- MgIn5Nb6O24 (space group P-1): r²SCAN formation energy -2.5 eV/atom
- Li2Ca2SiTe (space group Pmc21): r2SCAN+rVV10 density 3.02 g/cm³, energy above competing phases 9 meV/atom, cohesive energy 3.39 eV/atom
- (10-10)-oriented Sc6CoTe2 surface (space group P-62m): r2SCAN+rVV10 surface energy 0.9 J/m2
- Mg15CdO16 (space group R-3m): HSE net magnetic moment 0.0 μB/atom
- (100)-oriented ordered In0.5Ga0.5Te surface (space group C2/c): r2SCAN+rVV10 semilocal ionisation energy 4.69 eV, semilocal electron affinity 4.05 eV
- (100)-oriented BaPdPtIn2 surface (space group P4/nmm): r²SCAN work function 3.5 eV
- BaSr2Cu2Cd2P4 (space group P-3): HSE net magnetic moment 0.0 μB/atom
- KLaCo3Ge3 (space group P4/nmm): GGA-PBEsol volume 20 Å³/atom
- KNi2CoO4 (space group Cmmm): r2SCAN+U+rVV10 computed least direct gap 2.77 eV
- KB5C (space group P4mm), interstitial hydrogen atom: r2SCAN+rVV10, against HSE06's band edges defect's donor level, below the conduction-band bottom 0.18 eV, defect's acceptor level, above the valence-band top 1.42 eV, defect's deepest level, from the nearer band edge 0.18 eV
- AcO(NO3) (space group P-62c): HSE computed least direct gap 2.83 eV, computed band gap with spin-orbit coupling 2.43 eV
- K3WO5 (space group R-3m): r²SCAN formation energy -2.1 eV/atom